Calculated properties

Calculations on a free-standing (001) film of 6 cation layers cut from monoclinic (P21/c) ZrO2 (2×1 cell, bare, doped with 1 Ba for Zr and 1 O vacancy per 54 Å² cell, dopants in the outermost cation layer) with PBEsol on r²SCAN+rVV10 geometries (remark: the same calculation in r2SCAN+rVV10 missed its lab check; the doped film is only metastable with the dopants in the middle) yield a segregation energy from the film's middle (negative if favorable) of -2.648 eV per Ba.